{"formula": "rhombohedral CrNaSe₂(112̄0) slab", "sg": "R3̄m, no. 166", "case": "film thickness 3.8 Å", "xc": "PBE", "average nearest-neighbor distance [Å]": 2.545, "distance between the top and bottom atomic planes of the slab [Å]": 2.233, "shortest nearest-neighbor distance [Å]": 2.416}
{"formula": "PdPtSn8", "sg": "C222", "case": "(100) surface, 6.4 Å film", "xc": "PBEsol", "average nearest-neighbor distance [Å]": 2.740, "distance between the top and bottom atomic planes of the slab [Å]": 4.290, "shortest nearest-neighbor distance [Å]": 2.666}
{"formula": "monoclinic Al₂CuAu(100) slab", "sg": "P2₁/m, no. 11", "case": "film thickness 6.2 Å", "xc": "PBEsol", "average nearest-neighbor distance [Å]": 2.497, "distance between the top and bottom atomic planes of the slab [Å]": 4.479, "shortest nearest-neighbor distance [Å]": 2.476}
{"formula": "2H-tungsten ditelluride", "case": "isolated sheet, 3-layer", "xc": "rev-vdW-DF2", "average nearest-neighbor distance [Å]": 2.736, "geometric thickness (center to center of the outermost atoms) [Å]": 17.85, "avg. interlayer spacing [Å]": 7.106}
{"formula": "hexagonal WSeTe", "sg": "P6₃mc, no. 186", "case": "isolated sheet, 4-layer", "xc": "r²SCAN+D3(BJ)", "average nearest-neighbor distance [Å]": 2.602, "geometric thickness (center to center of the outermost atoms) [Å]": 23.92, "avg. interlayer spacing [Å]": 6.816}
{"formula": "tetragonal tin antimonide (SnSb)", "sg": "I4̄m2, no. 119", "case": "(100) slab, film thickness 11.9 Å", "xc": "PBEsol", "average nearest-neighbor distance [Å]": 2.931, "distance between the top and bottom atomic planes of the slab [Å]": 9.635, "shortest nearest-neighbor distance [Å]": 2.912}
{"formula": "MoSeTe", "sg": "Cm", "case": "sheet, 1 layer", "xc": "PBE+D3(BJ)", "average nearest-neighbor distance [Å]": 2.589, "geometric thickness (center to center of the outermost atoms) [Å]": 3.769, "a [Å]": 3.383, "b lattice parameter [Å]": 5.839}
{"formula": "hexagonal MoVN₂(112̄0) slab", "sg": "P6̄m2, no. 187", "case": "film thickness 8.5 Å", "xc": "PBE", "average nearest-neighbor distance [Å]": 2.042, "distance between the top and bottom atomic planes of the slab [Å]": 6.872, "shortest nearest-neighbor distance [Å]": 1.937}
{"formula": "rhombohedral ordered Mg₀.₅Zn₀.₅O(112̄0) slab", "sg": "R3m, no. 160", "case": "film thickness 9.7 Å", "xc": "PBEsol", "average nearest-neighbor distance [Å]": 1.926, "distance between the top and bottom atomic planes of the slab [Å]": 8.103, "shortest nearest-neighbor distance [Å]": 1.848}
{"formula": "aluminum antimonide (AlSb)", "case": "(110)-oriented slab, about 13 Å thick, with phosphorus in place of the outermost antimony", "xc": "PBEsol", "average nearest-neighbor distance [Å]": 2.522, "geometric thickness (center to center of the outermost atoms) [Å]": 10.53, "nearest-neighbor distance between a substituted site and the rest of the film [Å]": 2.346}
{"formula": "hexagonal MoZrN₂(112̄0) slab", "sg": "P6̄m2, no. 187", "case": "film thickness 7.5 Å", "xc": "PBEsol", "average nearest-neighbor distance [Å]": 2.095, "distance between the top and bottom atomic planes of the slab [Å]": 6.088, "shortest nearest-neighbor distance [Å]": 2.012}
{"formula": "Ir2ZnB2", "sg": "I4/mmm", "case": "(101) surface, 8.6 Å film", "xc": "PBEsol", "average nearest-neighbor distance [Å]": 2.181, "distance between the top and bottom atomic planes of the slab [Å]": 7.859, "shortest nearest-neighbor distance [Å]": 2.033}
{"formula": "hexagonal MoTaC₂(112̄0) slab", "sg": "P6̄m2, no. 187", "case": "film thickness 4.4 Å", "xc": "LDA", "average nearest-neighbor distance [Å]": 2.070, "distance between the top and bottom atomic planes of the slab [Å]": 2.775, "shortest nearest-neighbor distance [Å]": 2.019}
{"formula": "Ga2AlP3", "sg": "I-4m2", "case": "(100) surface, 7.7 Å film", "xc": "PBEsol", "average nearest-neighbor distance [Å]": 2.332, "distance between the top and bottom atomic planes of the slab [Å]": 6.242, "shortest nearest-neighbor distance [Å]": 2.317}
{"formula": "hexagonal La2O3", "sg": "P-3m1", "case": "(11-20) surface, 3.9 Å film", "xc": "PBEsol", "average nearest-neighbor distance [Å]": 2.232, "distance between the top and bottom atomic planes of the slab [Å]": 1.990, "shortest nearest-neighbor distance [Å]": 2.211}
{"formula": "tetragonal In₂CuPS₂(100) slab", "sg": "I4̄m2, no. 119", "case": "film thickness 8.0 Å", "xc": "PBEsol", "average nearest-neighbor distance [Å]": 2.381, "distance between the top and bottom atomic planes of the slab [Å]": 6.899, "shortest nearest-neighbor distance [Å]": 2.221}